DFT results

## InGa3Bi4S4 (P1, no. 1)
BEEF-vdW results
ΔHf: -0.39 eV/atom

## BaSrBi2O2Se3 (Cm)
LDA results
remark: doubtful: it includes the strain energy of another functional's geometry
ΔHf: -1.62 eV/atom

## K2NaTa3O9 (P-3m1, no. 164)
PBEsol results
ΔHf: -2.72 eV/atom

## HfZrAuZn (P4mm, no. 99)
SCAN+rVV10 results
remark: doubtful: it includes the strain energy of another functional's geometry
ΔHf: -0.49 eV/atom

## MoAlSi (P3212, no. 153)
PBEsol results
ΔHf: -0.46 eV/atom

## CrW2 (C2/m, no. 12)
TPSS results
remark: doubtful: it includes the strain energy of another functional's geometry
ΔHf: 0.08 eV/atom

## Au4CaSb2 (R-3m)
HSE06 results
remark: doubtful: it includes the strain energy of another functional's geometry
ΔHf: -0.33 eV/atom

## Bi2OSe2 (C2/m)
PBEsol results
remark: doubtful: it includes the strain energy of another functional's geometry
ΔHf: -0.63 eV/atom

## Y4RuAg3 (P4/mmm)
r2SCAN results
ΔHf: -0.36 eV/atom

## YSc3Ge4 (Cm, no. 8)
LDA results
remark: doubtful: it includes the strain energy of another functional's geometry
ΔHf: -0.90 eV/atom

## InB4PSb4 (I-4, no. 82)
PBEsol results
ΔHf: 0.33 eV/atom

## Ge5SSe2Te2 (R3m, no. 160)
PBEsol results
ΔHf: -0.18 eV/atom

## MgCN2 (magnesium cyanamide) (P63/mmc, no. 194)
LDA results
remark: doubtful: it includes the strain energy of another functional's geometry
ΔHf: -0.81 eV/atom
measured: MgCN2 (R-3m): formation enthalpy = -60.3 kcal/mol (298 K)

## BaMgAsH (P4/nmm, no. 129)
r2SCAN results
ΔHf: -1.00 eV/atom

## Cs2ZnCl5 (P4/mmm)
r²SCAN+SOC results
ΔHf: -1.60 eV/atom

## Cd2MgSeTe2 (C2, no. 5)
PBEsol results
ΔHf: -0.52 eV/atom